## CsZnInTe3 [C2/c], temperature: 300
Boltzmann equation in PET-MAD, on a structure that the potential relaxed and DFT didn't results
MLIP-BTE fraction of phonon thermal conductivity arising from intermode tunneling at 300 K: 32.22 %
MLIP-BTE ratio of four-phonon to total scattering for heat-conducting modes at T = 300 K: 15.1 %
phonon mean-free-path at a normalised accumulated thermal conductivity of 0.5 at 300 K (Peierls–Boltzmann equation, ML interatomic potential): 14.9 nm
a-axis lattice thermal conductivity at 300 K (BTE, machine-learned potential): 0.53 W m-1 K-1
κ_L along b at 300 K (BTE, MLIP): 0.53 W m-1 K-1
κ_ph ∥ c (300 K, BTE, ML potential): 0.26 W m-1 K-1